Calculations on chlorine migration along a Σ5 [001](310) symmetric tilt grain boundary of bcc-Mo with DFT-PBEsol (remark: the same calculation in r2SCAN missed its lab check) yield a barrier to chlorine migration by an interstitial or interstitialcy mechanism along [001] of 0.92 eV and a barrier to chlorine migration by an interstitial or interstitialcy mechanism along [1-30] of 0.92 eV.